DFT results

Compound	Space group	Case	Theory	Remark	⟨v$_{F}$⟩ [10⁵ m/s]
ordered Ta$_{0.5}$Nb$_{0.5}$N	P4/mmm, no. 123	-	GGA-PBE	doubtful	8.315
NaPb3	Pm-3m	-	GGA-PBEsol	doubtful	5.997
D022 Ga$_{3}$Ta	-	keeping the TaAl$_{3}$ lattice	GGA-PBEsol	doubtful	3.619
Ag-Cu-Al compound Ag$_{2}$CuAl	I-4m2, no. 119	-	PBE+D3	doubtful	10.18